First-principles data

We ran HSE06+D3 on PbZrO3 [R-3] and found that its highest vibration at Γ, without the longitudinal shift, in HSE06 is 667 cm⁻¹, its share of the strongest infrared line in the strength of all, in HSE06 is 40 %, its strength of the strongest infrared line in HSE06 is 2436 km/mol per formula unit, its strength per volume of all the infrared lines in HSE06 is 75.24 km/mol per Å³ and its frequency of the strongest infrared line in HSE06 is 381 cm⁻¹.